First-principles data

HSE06 with spin-orbit coupling gives HgCd3S4 (P-43m) a valley splitting Δv of the valence band edge at the HSE06 level of 0.000 meV and an Eg^dir − Eg (HSE06+SOC) of 0.00 eV.